r2SCAN gives HgCd₃S₄ [Pm, No. 6] (P = 4.5 GPa) a conduction-band effective mass of 0.13 mₑ.
PBE+D3(BJ) predicts that TeSe₅ [C2, No. 5] ((001) plane strained biaxially by +1.2%) (remark: doubtful: the gap is so narrow that the bands may be inverted) has a conduction-band effective mass of 0.09 mₑ.
r2SCAN gives Mo₂S₃Se [P3m1, No. 156] a conduction-band effective mass of 0.66 mₑ.
LDA predicts that WAs₂O₇ [P2₁/c, No. 14] (+2.4% (010) biaxial strain, out-of-plane dimension fixed) has a conduction-band effective mass of 1.04 mₑ.
PBE gives LuTaO₄ [P-4m2, No. 115] (remark: doubtful) a conduction-band effective mass of 0.68 mₑ.
PBE gives YScSi2O7 [C2] (-0.75% biaxial strain in the (001) plane) a conduction-band effective mass of 2.07 mₑ.
GLLB-SC predicts that Hf₃ZrO₈ [P-4m2, No. 115] has a conduction-band effective mass of 1.21 mₑ.
vdW-DF-cx predicts that Sc₂I₃Br₃ [R3, No. 146] has a conduction-band effective mass of 1.69 mₑ.